Q: What does PET-MAD-S 1.6 (machine-learned potential) give for MgHg3S2Se2 [R3m, No. 160]?
A: The lowest Γ-point phonon frequency excluding acoustic modes (imaginary reported as negative) is -109.5 cm-1.

Task: estimate the MACE-MPA-0 (machine-learned potential) result for Cd4SnSe5 [I4/mmm, No. 139].
Answer: lowest Γ-point phonon frequency excluding acoustic modes (imaginary reported as negative) 30.70 cm-1

Task: estimate the MACE-MPA-0 (machine-learned potential) result for Fe2Rh2Pd3 [R3m, No. 160].
Answer: lowest Γ-point phonon frequency excluding acoustic modes (imaginary reported as negative) 47.87 cm-1

Q: What does PET-OMat-S (machine-learned potential) give for Y3PdLi2 [P4/mmm, No. 123]?
A: The lowest Γ-point phonon frequency excluding acoustic modes (imaginary reported as negative) is 60.76 cm-1.